{"formula": "hydroxylated monoclinic HfO2(-111) surface (2.3 terminal OH/nm², 2.3 bridging OH/nm²)", "case": "surface Hf atom (bonded to 6 O, and to S of the adsorbate; 1.8 Å below the adsorbate-free surface's top heavy atom) beside intact adsorbed MeSH, at a coverage of 0.76/nm²", "xc": "r²SCAN ΔSCF on r²SCAN+rVV10 geometries", "remark": "its lab check passed, but had no case like this; less sure for a transition metal in a compound", "Hf 4f7/2 relative binding energy (substrate line set to zero) [eV]": 0.11, "initial-state contribution to the Hf 4f7/2 core-level shift relative to the substrate peak [eV]": 0.11, "final-state component of the Hf 4f7/2 CLS (referenced to the substrate line) [eV]": 0.00}
{"formula": "bare β-Si3N4(0001)", "case": "Hf atom (in C9H24HfN3; bonded to 3 N, H and 2 C, and to N of the surface) of the adsorbed product of the step Hf(NEtMe)4 → Hf(NEtMe)3* + NEtMe*, coverage 0.67 per nm²", "xc": "HSE06 ΔSCF on r²SCAN+rVV10 geometries", "remark": "not checked against measurements; the surface is metastable, as it has a lower form; the product may have lower forms; less sure, as electrons probably drifted into a level that the hole pulls down; less sure for a transition metal in a compound", "ΔE_B(Hf 4f7/2) relative to Hf with 4 N nearest neighbors in gas-phase Hf(NEtMe)4 [eV]": 2.66}
{"formula": "α-cristobalite SiO2(101) with 4.9 single silanols per nm²", "case": "Hf atom (bonded to 4 F, and to 2 O of the surface) of intact adsorbed HfF4, coverage 0.61 per nm²", "xc": "HSE06 ΔSCF on r²SCAN+rVV10 geometries", "remark": "not checked against measurements; less sure for a transition metal in a compound", "hafnium 4f7/2 core-electron binding energy shift (ΔCEBE) from Hf bonded to 4 F in gaseous HfF4 [eV]": -1.59}
{"formula": "clean hexagonal La2O3(0001)", "case": "Hf atom (in Cl3Hf; bonded to 3 Cl, and to 2 O of the surface) of the adsorbed product of the step HfCl4 → HfCl3* + Cl*, at a coverage of 0.83/nm²", "xc": "r²SCAN ΔSCF on r²SCAN+rVV10 geometries", "remark": "not checked against measurements; the product may have lower forms; a little less sure, as it converged slowly; less sure for a transition metal in a compound", "hafnium 4f7/2 core-electron binding energy shift (ΔCEBE) from Hf bonded to 4 Cl in gaseous HfCl4 [eV]": -3.47, "final-state effect on the Hf 4f7/2 core-electron binding energy shift from Hf bonded to 4 Cl in gaseous HfCl4 [eV]": -1.12}
{"formula": "bare Mo(110)", "case": "Hf atom (in C10H9ClHf; bonded to 10 C and Cl, and to 3 Mo of the surface) of reacted HfCp2Cl2 (split into C10H9ClHf (on Mo), H (on Mo) and Cl (on Mo)), coverage 0.89 per nm²", "xc": "PBEsol ΔSCF on r²SCAN+rVV10 geometries", "remark": "not checked against measurements; other products may be lower; less sure for a transition metal in a compound", "core-level Hf 4f7/2 binding-energy shift (relative to Hf bonded to 2 Cl and 10 C in gaseous HfCp2Cl2, after adding the adsorbate-free surface's work function) [eV]": -1.86}
{"formula": "clean amorphous InGaZnO4 surface", "case": "Hf atom (bonded to 4 Cl, and to 2 O of the surface) of intact adsorbed HfCl4, at a coverage of 0.86/nm²", "xc": "r²SCAN ΔSCF on r²SCAN+rVV10 geometries", "remark": "not checked against measurements; one small patch, and a learned potential made the glass; less sure for a transition metal in a compound", "hafnium 4f7/2 core-electron binding energy shift (ΔCEBE) from Hf bonded to 4 Cl in gaseous HfCl4 [eV]": -1.12, "initial-state contribution to the Hf 4f7/2 core-level shift relative to Hf bonded to 4 Cl in gas-phase HfCl4 [eV]": 0.08, "final-state effect on the Hf 4f7/2 core-electron binding energy shift from Hf bonded to 4 Cl in gaseous HfCl4 [eV]": -1.20}